Computed values

According to r²SCAN, the (010) surface of CaN₂Ti (Pmmn) has a surface energy of 1.3 J/m².